DFT results

According to r2SCAN on HSE06 geometries, a defect pair of a substitutional platinum impurity and a substitutional tin impurity in c-silicon (charge -1, spin 1/2, about C1 symmetry, nucleus: Pt with 3 Si at 2.31 Å and 1 Sn at 2.56 Å, part of the defect and with the most spin) (remark: transition-metal guests' couplings missed their lab check; sensitive to the k-mesh; rough, as it's sensitive to the k-mesh; the orbital term is left out, and may be large; in a test radical the isotropic part was over 25% off the all-electron value) has a ¹⁹⁵Pt dipolar hyperfine constant A_dip (A_∥ = A_iso + 2A_dip) of 259 MHz.